* oxygen vacancy (V_O) in the vicinity of the Si2N2O/Si(001) interface, d = 1.9 Å from interface 1 into a-Si2N2O, local coordination 2 × Si: TASK (remark: one site in one model; a metastable level in HSE06; the same calculation in HSE06 missed its lab check) transition level above valence band of Si (+2/+1) 0.14 eV
* V_O near the interfaces of a Hf0.5Zr0.5O2/SiO2 bilayer on Si(001), lower Si(001)/a-SiO2 interface (interface 4), 1.3 Å into the a-SiO2, site bonded to 2 Si: HISS (remark: one site in one model; one charge is only metastable; the same calculation in HSE06 missed its lab check) transition level above valence band of Si (+2/0) -0.21 eV, transition level above valence band of Si (+1/0) -0.70 eV